[transition-state theory on optB88-vdW//r²SCAN+rVV10] hydroxylated monoclinic ZrO2(-111), with 4.5 bridging OH per nm², carrying the product of Ru(chd)(CO)3 → Ru(chd)(CO)2* + CO, reaction Ru(chd)(CO)2* + H2 → RuH(CO)2(chd·H)*, at a gas pressure of 10 Pa, in a 1.33 nm² simulation cell (remark: not checked against measurements; other bonds change too; the adsorbed and transition states count from slightly different forms of the surface; the reference surface relaxed to a lower form; the saddle may be that of another motion; with estimated vibrations): log10 of the rate constant of the reaction from the adsorbed state in s⁻¹ (250 °C) = 3.9
[transition-state theory on optB88-vdW//r²SCAN+rVV10] clean TiN(100), reaction Y(MeCp)3 → C18H20Y* + H* (by C-H scission, with the H going to the surface's N; Y(MeCp)3 = tris(methylcyclopentadienyl)yttrium), at a gas pressure of 10 Pa, in a 1.16 nm² simulation cell (remark: r2SCAN+rVV10 missed its lab check on sticking probabilities; with estimated vibrations): log10 of the rate constant of the reaction from the adsorbed state in s⁻¹ (250 °C) = 0.9
[transition-state theory on rev-vdW-DF2//r²SCAN+rVV10] Cu(111) (clean surface), reaction Hf(MeCp)2Me2 → Hf(MeCp)Me2* + MeCp* (Hf(MeCp)2Me2 = dimethylbis(methylcyclopentadienyl)hafnium), at a gas pressure of 10 Pa, in a 1.48 nm² simulation cell (remark: this method missed its lab check on sticking probabilities; the product can fall back, so it assumes a further step that takes 1 s; the saddle may be that of another motion; with estimated vibrations): log10 of the net rate per site in s⁻¹, ignoring competing reactions (150 °C) = -9.6, log10 of the net rate per site in s⁻¹, ignoring competing reactions (250 °C) = -8.4, log10 of the net rate per site in s⁻¹, ignoring competing reactions (350 °C) = -8.9, log10 of the net rate per site in s⁻¹, ignoring competing reactions (450 °C) = -9.6
[r²SCAN+rVV10] amorphous HfO2 with 6.7 OH per nm², reaction [C3H7O]* + HfCl4 → Cl* + [C3H7O]HfCl3 at a full inhibitor layer of isopropanol (bound by iPrOH + OH* → C3H7O* + H2O; 5.0 per nm²), 1.19 nm² cell (remark: one patch of a glass that a learned potential made; other bonds change too): Bader charge of the reacting O atom at the transition state = -1.21 e, Bader charge of the reacting Cl atom at the transition state = -0.73 e
[optB88-vdW//r²SCAN+rVV10] amorphous Al₂O₃ surface bearing 7.2 OH groups per nm², reaction MoCl5 → MoCl4* + Cl* at a full inhibitor layer of 1,2-ethanedithiol (bound by ethanedithiol + OH* → C2H5S2* + H2O; 2.7 per nm²), surface cell area 1.11 nm² (remark: not checked against measurements; from a constrained structure, not a true saddle; one patch of a glass that a learned potential made; the slab has a lower form): transition-state energy (relative to the separated reactants) = -0.27 eV, activation barrier (from the adsorbed state) = 1.18 eV, shift of the transition-state energy by the inhibitor (inhibited less uninhibited surface, each at its best site) = 1.31 eV
[rev-vdW-DF2//r²SCAN+rVV10] wurtzite CoO(0001) with 5.7 bridging OH per nm² (a model of cobalt's native oxide), reaction RuCpEt(CO)2 → Ru(C5H5)Et(CO)* + CO (RuCpEt(CO)2 = dicarbonyl(cyclopentadienyl)(ethyl)ruthenium), 1.40 nm² cell (remark: r2SCAN+rVV10 missed its lab check on barriers; a higher saddle may lie on the way; this method nearly closes the oxide's gap): activation barrier (from the adsorbed state) = 1.50 eV, transition-state energy (relative to the separated reactants) = 0.97 eV
[transition-state theory on optB88-vdW//r²SCAN+rVV10] a-Si₃N₄ slab terminated by NH₂ (4.3 nm⁻²) and NH (4.3 nm⁻²), reaction [C2H4S2]H* + Ru(EtCp)2 → [C2H4S2]Ru(EtCp)* + EtCpH (Ru(EtCp)2 = bis(ethylcyclopentadienyl)ruthenium) at a full inhibitor layer of 1,2-ethanedithiol (bound by ethanedithiol + NH2* → C2H5S2* + NH3; 3.4 per nm²), at a gas pressure of 10 Pa, in a 1.16 nm² simulation cell (remark: not checked against measurements; crowded by its periodic images; its edge-sharing tetrahedra may be unusually reactive; one patch of a glass that a learned potential made; the reference layer relaxed to a lower form; the slab has a lower form; with estimated vibrations): log10 of the net rate per site in s⁻¹, ignoring competing reactions (150 °C) = -7.8, log10 of the net rate per site in s⁻¹, ignoring competing reactions (250 °C) = -6.4, log10 of the net rate per site in s⁻¹, ignoring competing reactions (350 °C) = -5.5
[HSE06-D3(BJ)//r²SCAN+rVV10] dried non-crystalline SiO₂ featuring exposed, strained Si sites and free OH groups at an areal density of 1.4 nm⁻², reaction O-H* + Hf(MeCp)2Me(OMe) → O-Hf(MeCp)2(OMe)* + CH4 (Hf(MeCp)2Me(OMe) = methoxo(methyl)bis(methylcyclopentadienyl)hafnium), surface cell area 1.45 nm² (remark: r2SCAN+rVV10 missed its lab check on barriers; one patch of a glass that a learned potential made; the slab has a lower form): activation barrier (from the adsorbed state) = 1.79 eV, transition-state energy (relative to the separated reactants) = -0.44 eV
[transition-state theory on optB88-vdW//r²SCAN+rVV10] bare Mo(110), reaction InCp → C5H4In* + H* (by C-H scission; InCp = (cyclopentadienyl)indium) at a full inhibitor layer of butanethiol (bound by BuSH → C4H9S* + ½ H2; 5.9 per nm²), 1.54 nm² cell, gas at 10 Pa (remark: not checked against measurements; from a constrained structure, not a true saddle; the inhibitors move aside, over an unknown barrier; the top may be a constrained point on the way into the layer; with estimated vibrations): log10 of the net rate per site in s⁻¹, ignoring competing reactions (150 °C) = -35.8, log10 of the net rate per site in s⁻¹, ignoring competing reactions (250 °C) = -29.0, log10 of the net rate per site in s⁻¹, ignoring competing reactions (350 °C) = -24.3
[rev-vdW-DF2//r²SCAN+rVV10] (0001)-oriented hexagonal La₂O₃ with a hydroxyl-terminated surface carrying 10.0 OH sites per nm², reaction O-H* + Ru(dmbd)(CO)3 → O-Ru(CO)3(dmbd·H)* (Ru(dmbd)(CO)3 = tricarbonyl(2,3-dimethylbutadiene)ruthenium), surface cell area 1.20 nm² (remark: not checked against measurements; other bonds change too; the slab has a lower form; the surface has many forms, and lower ones may exist): reaction energy (from the separated reactants to the adsorbed products) = 0.62 eV
[transition-state theory on r²SCAN+rVV10] model native oxide of Cu: Cu₂O(100), bridging OH coverage 5.6 per nm², H2O adsorbed on a full inhibitor layer of ethanol (bound by EtOH + OH* → C2H5O* + H2O; 5.6 per nm²), at a gas pressure of 10 Pa, in a 1.43 nm² simulation cell (remark: this method missed its lab check on layers' densities and losses): log10 of the equilibrium fractional coverage by the intact molecule, ignoring reactions (250 °C) = -9.6
[transition-state theory on optB88-vdW//r²SCAN+rVV10] Ru(0001) (clean surface), reaction RuO4 → RuO3* + O* at a full inhibitor layer of (dimethylamino)dimethyl(octyl)silane (bound by SiMe2(nOct)(NMe2) → SiC12H28N* + ½ H2; 1.9 per nm²), less one molecule per cell,, at a gas pressure of 10 Pa, in a 1.57 nm² simulation cell (remark: not checked against measurements; its electronic state is in doubt; the reference layer relaxed to a lower form; with estimated vibrations): log10 of the net rate per site in s⁻¹, ignoring competing reactions (150 °C) = 4.3, log10 of the net rate per site in s⁻¹, ignoring competing reactions (250 °C) = 4.3, log10 of the net rate per site in s⁻¹, ignoring competing reactions (350 °C) = 4.2
[r²SCAN+rVV10] W(110)-(2×1)-O (0.5 ML, threefold hollow sites), MoOCl4 adsorbed, surface cell area 1.13 nm² (remark: a structure isn't fully relaxed; includes a rearrangement of the surface): change in the cell's dipole moment on adsorption (positive if its positive end points outward) = -0.56 e Å, change in work function on adsorption = 0.86 eV, zero-point correction to the adsorption energy = 0.02 eV, harmonic entropy of adsorption (250 °C, 1 bar) = -204 J/(mol K)
[transition-state theory on optB88-vdW//r²SCAN+rVV10] Co(0001) (clean surface), HfCl4 adsorbed on a full inhibitor layer of butylphosphonic acid (bound by BuPO3H2 → PC4H10O3* + ½ H2; 5.4 per nm²), surface cell area 1.47 nm² (remark: not checked against measurements; with estimated vibrations): log10 of the rate constant of molecular desorption in s⁻¹ (150 °C) = 12.4
[transition-state theory on r²SCAN+rVV10] amorphous TiO2 with 4.1 OH per nm², carrying the product of O-H* + MoOCl4 → O-MoOCl3* + HCl, reaction MoOCl3* + H2 → MoHOCl2* + HCl, 1.46 nm² cell, gas at 10 Pa (remark: not checked against measurements; an unconfirmed saddle; one patch of a glass that a learned potential made; with estimated vibrations): log10 of the net rate per site in s⁻¹, ignoring competing reactions (150 °C) = -6.7, log10 of the net rate per site in s⁻¹, ignoring competing reactions (250 °C) = -4.3, log10 of the net rate per site in s⁻¹, ignoring competing reactions (350 °C) = -2.8, log10 of the net rate per site in s⁻¹, ignoring competing reactions (450 °C) = -1.7
[optB88-vdW//r²SCAN+rVV10] amorphous MoO₃ surface bearing 4.1 OH groups per square nanometer, a model of the native oxide on Mo metal, reaction O-H* + Ru(tmm)(CO)3 → O-Ru(CO)3(tmm·H)* (Ru(tmm)(CO)3 = tricarbonyl(trimethylenemethane)ruthenium) at a full inhibitor layer of butanethiol (bound by BuSH + OH* → C4H9S* + H2O; 4.1 per nm²), less one molecule per cell,, surface cell area 1.46 nm² (remark: not checked against measurements; one patch of a glass that a learned potential made): reaction energy (from the separated reactants to the adsorbed products) = -0.71 eV
[transition-state theory on rev-vdW-DF2//r²SCAN+rVV10] amorphous WO3 with 4.1 OH per nm² (a model of tungsten's native oxide), carrying the product of O-H* + Mo(cht)(CO)3 → O-Mo(CO)3(cht·H)*, reaction Mo(CO)3(cht·H)* + H2 → Mo(CO)2(cht·H)(H2)* + CO, 1.46 nm² cell, gas at 10 Pa (remark: not checked against measurements; one patch of a glass that a learned potential made; the precursor's own reaction is doubtful; with estimated vibrations): log10 of the rate constant of the reaction from the adsorbed state in s⁻¹ (250 °C) = -2.3
[HSE06-D3(BJ)//r²SCAN+rVV10] Si(100)-(2×1), with one Cl on each dimer atom, reaction MoOCl4 → MoOCl4 (which only trades Cl with the surface, and is left with no bond to it), 1.18 nm² cell (remark: r2SCAN+rVV10 missed its lab check on barriers; the saddle covers only part of the step): activation barrier (from the adsorbed state) = 1.09 eV, transition-state energy (relative to the separated reactants) = 0.53 eV
[RPBE//r²SCAN+rVV10] bare cubic TaN(100), distorted, reaction Ru(C6H6)(chd) → C12H13Ru* + H* (by C-H scission, on the surface's metal atoms; Ru(C6H6)(chd) = (benzene)(1,3-cyclohexadiene)ruthenium), surface cell area 1.54 nm² (remark: not checked against measurements; a structure isn't fully relaxed; its electronic state is in doubt; the ideal slab's distortion is peculiar to this cell): reaction energy (from the separated reactants to the adsorbed products) = 0.45 eV
[transition-state theory on HSE06-D3(BJ)//r²SCAN+rVV10] hydroxylated wurtzite ZnO(0001), with 5.6 bridging OH per nm², reaction O-H* + Hf(NEtMe)4 → O-Hf(NEtMe)3* + HNEtMe (Hf(NEtMe)4 = tetrakis(ethylmethylamido)hafnium), 1.08 nm² cell, gas at 10 Pa (remark: r2SCAN+rVV10 missed its lab check on sticking probabilities; crowded by its periodic images; other bonds change too; the polar slab has an unscreened field; with estimated vibrations): log10 of the reverse rate constant in s⁻¹ (250 °C) = 5.7, log10 of the reaction probability per collision (250 °C) = 0.0
[optB88-vdW//r²SCAN+rVV10] Ir(111) (clean surface), reaction RuCp2 → C10H9Ru* + H* (by C-H scission; RuCp2 = bis(cyclopentadienyl)ruthenium), surface cell area 1.02 nm² (remark: r2SCAN+rVV10 missed its lab check on barriers; a higher saddle may lie on the way): transition-state energy (relative to the separated reactants) = -0.53 eV
[r²SCAN+rVV10] bare Pt(111), reaction [C4H10O3P]* + Ru(tmm)(CO)3 → [C4H10O3P]Ru(tmm)(CO)2* + CO (Ru(tmm)(CO)3 = tricarbonyl(trimethylenemethane)ruthenium) at a full inhibitor layer of butylphosphonic acid (bound by BuPO3H2 → PC4H10O3* + ½ H2; 4.8 per nm²), 1.67 nm² cell (remark: an unconfirmed saddle): Bader charge of the reacting O atom at the transition state = -1.52 e, Bader charge of the reacting Ru atom at the transition state = 0.91 e, Bader charge of the reacting C atom at the transition state = 1.15 e